Crystal; Space group; Case; Theory; Result
Ti₃Mn₃GeSi₂; P6̄2m, no. 189; -; DFT-r2SCAN; "local magnetic moment on Ti -0.59 μ_B; local magnetic moment on Mn 3.24 μ_B; local magnetic moment on Ge -0.09 μ_B"
C₂₀H₁₀ClFN₂O; P1̄, no. 2; -; r2SCAN+rVV10; electron band mass 8.20 mₑ
Sr6InGa; I4/mmm; -; DFT-r2SCAN; formation energy per atom -0.23 eV per atom
La₅Ge₂Te; I4/mcm, no. 140; -; DFT-r2SCAN; "d_NN(La–Ge) 3.06 Å; d_NN(La–Te) 3.53 Å"
Ag2PdGaF6; P-1; -; DFT-r2SCAN; "average Ag Bader charge 0.73 e; average Pd Bader charge 0.79 e; average Ga Bader charge 2.19 e; average F Bader charge -0.74 e"
ordered Sr₀.₂₅Ca₀.₇₅Sn₃; P4/mmm, no. 123; -; DFT-r2SCAN; Fermi-level density of states 0.25 per eV per atom
BaNiScS3; P-1; -; DFT-r2SCAN; "⟨V_Bader⟩(Ba) 26.0 Å^3; ⟨V_Bader⟩(Ni) 12.2 Å^3; ⟨V_Bader⟩(Sc) 10.2 Å^3; ⟨V_Bader⟩(S) 28.0 Å^3"
K₂PaU₂Se₆; C2/m, no. 12; -; r2SCAN+rVV10; V/N 32.4 Å3/atom
Bi₇O₅F₁₁; C2, no. 5; -; r2SCAN shifted to the HSE06 gap; "direct absorption edge (α = 1 μm⁻¹) 5.42 eV; computed blueshift of the absorption onset from the bandgap 0.11 eV; direct absorption edge (α = 10 μm⁻¹) 5.77 eV; direct-transition absorption coefficient α(589 nm) 0.00 per μm; limiting efficiency of a 0.5-micrometre-thick solar cell based on the direct absorption spectrum 0.0 %"
Ba₃MnPuS₆; R3̄c, no. 167; -; r2SCAN+rVV10; Fermi-level density of states 0.38 per eV per atom
ordered Cs₀.₄Na₀.₆I; C2/m, no. 12; -; r2SCAN+rVV10; "Cs 5p orbital occupancy per atom 6.0; occupied Cs 5p band center relative to the valence band maximum -7.11 eV; I 5p orbital occupancy per atom 5.7; occupied I 5p band center relative to the valence band maximum -0.84 eV"
Mg₂CuAg; P4/mmm, no. 123; -; DFT-r2SCAN; asymmetry parameter η of the Ag EFG tensor 0.00
Li₂CoSnO₄; C2, no. 5; 119Sn Mössbauer spectrum; DFT-r2SCAN; "δ(Sn) relative to CaSnO₃ or SnO₂ 0.23 mm/s; Sn quadrupole splitting 1.06 mm/s; principal EFG component V_zz at the Sn site -12.8 ×10²¹ V/m²; asymmetry parameter η of the Sn EFG tensor 0.00"
MnCrSbF₆; C2/c, no. 15; -; r2SCAN+U shifted to the HSE06 gap; "refractive index n at 26° from [100] (λ = 589 nm) 1.67; index of refraction at 35° to the b-axis for a wavelength of 589 nm 1.73; refractive index at 589 nm at 45° to the c axis 1.78"
β-GaO(OH); Pmn21; -; DFT-r2SCAN; "⟨V_Bader⟩(Ga) 7.1 Å^3; ⟨V_Bader⟩(O) 11.6 Å^3; ⟨V_Bader⟩(H) 1.2 Å^3"
AcReO₄F₂; P1, no. 1; -; r2SCAN shifted to the HSE06 gap; "static index of refraction (electronic only) 1.78; clamped-ion dielectric permittivity ε(∞) 3.17; real part of the complex refractive index at 589 nm 1.81; long-wavelength birefringence 0.036; birefringence at a wavelength of 589 nm 0.039; V_d 35"
C₁₄H₁₈O₁₂S₂Zn; P1̄, no. 2; -; r2SCAN+rVV10; "⟨V_Bader⟩(Zn) 8.8 Å^3; ⟨V_Bader⟩(H) 3.4 Å^3; ⟨V_Bader⟩(C) 9.3 Å^3; ⟨V_Bader⟩(O) 16.7 Å^3; ⟨V_Bader⟩(S) 13.3 Å^3"
La₃Ag₂Ga₃; Cmcm, no. 63; -; DFT-r2SCAN; "plasma frequency 2.52 eV; Fermi-surface rms average of v_F 2.96 ×10⁵ m/s; figure of merit ρ_0λ 25.2 ×10⁻¹⁶ Ω m²; minimum unscreened plasma frequency 2.05 eV; highest plasma frequency ω_p in any direction 3.07 eV; ρ × λ (best axis) 19.2 ×10⁻¹⁶ Ω m²"
CaSnS3; P21/c; -; r2SCAN+rVV10; "Sn 5s orbital occupancy per atom 1.2; occupied Sn 5s band center relative to the valence band maximum -8.27 eV; Sn 5p orbital occupancy per atom 2.0; S 3p orbital occupancy per atom 4.9; occupied S 3p band center relative to the valence band maximum -1.96 eV"
BaAg₂SbSe₄; I222, no. 23; -; r2SCAN+rVV10; computed band gap 0.00 eV
Mg3PdAl3Sn2; P-62m; -; DFT-r2SCAN; "dip position in the reflection spectrum 540 nm; dip reflectance 61 %"
Y₂Ru₃Si; P6₃/mmc, no. 194; -; DFT-r2SCAN; "CIELAB lightness L* 81; a* -1; colour coordinate b* 2; colour coordinate C* (CIELAB) 2"
BaAu₂Bi₂; P4/nmm, no. 129; -; r2SCAN+rVV10; "absorption cross section per unit volume of a small sphere in water from 400 to 700 nm 17 μm²/μm³; absorption cross section per unit volume of a small sphere in water from 700 to 1350 nm 5.9 μm²/μm³"
RaPH; R3m, no. 160; -; r2SCAN+rVV10; "m* of holes parallel to the (001) plane 0.56 mₑ; effective mass of holes in the c direction 0.64 mₑ"
AgCoScF6; P-31c; -; DFT-HSE06; maximum absolute site-projected moment within Co spheres 2.66 μ_B
Nd(NH₂SO₃)₃·2H₂O; P1̄, no. 2; -; r2SCAN+rVV10; "Nd 5d orbital occupancy per atom 1.1; occupied Nd 5d band center relative to the valence band maximum -4.13 eV; N 2p orbital occupancy per atom 4.2; occupied N 2p band center relative to the valence band maximum -4.14 eV; H 1s orbital occupancy per atom 0.4; occupied H 1s band center relative to the valence band maximum -6.51 eV"
LiTlAl₂Br₈; P3̄, no. 147; -; r2SCAN+rVV10; "principal EFG component V_zz at the Li site 0.00 ×10²¹ V/m²; principal EFG component V_zz at the Tl site -0.74 ×10²¹ V/m²; asymmetry parameter η of the Tl EFG tensor 0.00; principal EFG component V_zz at the Al site -0.11 ×10²¹ V/m²; asymmetry parameter η of the Al EFG tensor 0.00; Al quadrupolar coupling magnitude 0.389 MHz"
C18H16BrNO2; P-1; -; r2SCAN+rVV10; "hull distance 184 meV atom⁻¹; cohesive energy of the solid 5.10 eV per atom; volumetric mass density 1.62 g/cc"
Mg₂Ga₄Ge; I4/mmm, no. 139; -; DFT-r2SCAN; bulk modulus 62 GPa
Tl2InUTe4; P2/m; -; r2SCAN+rVV10; "Tl 6s orbital occupancy per atom 1.9; band center ε_6s − E_F of occupied Tl states -5.29 eV; Tl 6p orbital occupancy per atom 1.1; In 5s orbital occupancy per atom 1.3; band center ε_5s − E_F of occupied In states -5.37 eV; In 5p orbital occupancy per atom 1.6"
BiMg2GaO6; R3; -; r2SCAN shifted to the HSE06 gap; "static index of refraction (electronic only) 2.09; clamped-ion dielectric permittivity ε(∞) 4.37; real part of the complex refractive index at 589 nm 2.20; long-wavelength birefringence 0.026; birefringence at a wavelength of 589 nm 0.018; V_d 10"
Ti₂P; P6̄2m, no. 189; -; DFT-r2SCAN; "CIELAB lightness L* 81; a* 1; colour coordinate b* 15; colour coordinate C* (CIELAB) 15"